Simulation summary

| formula | system | functional | remark | result |
|---|---|---|---|---|
| RhCp(CO)2 adsorbed on Rh(111) precovered with 10.2 O per nm² | simulation cell of 1.57 nm² in the surface plane | rev-vdW-DF2 | - | net Bader charge on the adsorbate 0.33 e; work function change on adsorption -1.13 eV; highest harmonic wavenumber of the adsorbate 3165 cm-1 |
| gaseous InH2(NHtBu) | name: (tert-butylamido)dihydridoindium | binary-encounter-Bethe (BEB) theory on Hartree-Fock orbitals with an ωB97M-V threshold | not checked against measurements | total electron-impact ionization cross section at 10 eV 0.324 Å²; total electron-impact ionization cross section at 12 eV 0.853 Å²; total electron-impact ionization cross section at 15 eV 2.47 Å²; total electron-impact ionization cross section at 20 eV 6.33 Å²; total electron-impact ionization cross section at 30 eV 11.9 Å²; total electron-impact ionization cross section at 50 eV 16.7 Å² |
| Hf0.25Zr0.75O2 in the polar orthorhombic phase (space group Pca2_1, No. 29) with uncompensated V_O on 3.12% of O sites | stress-free, one Zr24Hf8O62 SQS, most favourable unconstrained ferroelectric reversal path identified in a cell of 32 f.u. | HSE06 on r2SCAN+rVV10 geometries | - | calculated band gap (at the transition state) 1.87 eV |
| GaN (0001) face bearing H2O on one in four first-layer Ga atoms and OH on all the others, once F has displaced 8.6 OH/nm² | lateral cell area of 1.05 nm² | r2SCAN+rVV10 | the polar slab has an unscreened field; the starting surface has a lower form | number of broken back bonds in the cell 0.0 |
| reaction Ru(Me-amd)2(CO)* → Ru(Me-amd)(CO)* + Me-amd* on Al-terminated RuAl(100) | Me-amd: N,N'-dimethylacetamidinate | rev-vdW-DF2 | this method missed its lab check; the barrier may be too low, as DFT didn't follow the whole path | activation barrier from the adsorbed reactant 0.39 eV |
| Si-O scission by HF2⁻ (aqueous, HSQ cluster model SiH(OSiH3)2-OSiH3) | 3 further explicit waters, etchant at 1 mol/L | ωB97M-V/SMD//B3LYP-D4 | this method missed its lab check | electronic energy of the reactant complex relative to the separated reactants -26.3 kJ/mol; electronic energy of the product complex relative to the separated reactants -69.3 kJ/mol |
| polar Pca2₁ phase of Hf0.5Zr0.5O2 with 12.5 cat.% La and 12.5 cat.% Nb | zero external stress, one special quasi-random Hf12Zr12La4Nb4O64 cell, domain-wall-free switching with interchange of the spacer and polar layers | r2SCAN+rVV10 | - | volume per cation site (at the transition state) 35.09 Å³; calculated band gap (at the transition state) 3.57 eV |
| polar orthorhombic (Pca21) HfO2 | clamped to the polar phase's (011) plane at -1% biaxial strain, in its own lowest orientation | HSE06 on r2SCAN+rVV10 geometries | not checked against measurements | calculated band gap 6.16 eV |